| crystal | space group | system | functional | result | observed |
|---|---|---|---|---|---|
| AmP | #225 | - | HSE06 | average DOS within approximately ±0.2 eV of the Fermi level 0.789 states/eV per atom; spin polarisation in the vicinity of the Fermi level 96.98 %; largest local spin magnetic moment μ_spin 6.067 μ_B | - |
| γ-InSe | #160 | +2% uniaxial strain along [1-100] | HSE06+D3 | calculated direct band gap 1.058 eV; E(ε) − E(0) 2.178 meV/atom; uniaxial stress σ (positive in tension) 1.174 GPa | unstrained InSe (rhombohedral, R3m): smallest direct gap 1.35 eV |
| As2Te5 | #12 | +2% biaxial strain in the (100) plane | r2SCAN+D3(BJ) | average DOS within approximately ±0.2 eV of the Fermi level 0.116 states/eV per atom | - |
| W3Si2 | P4/mbm | on the lattice of Nb3Si2 | HSE06 | bulk elastic modulus 172 GPa | - |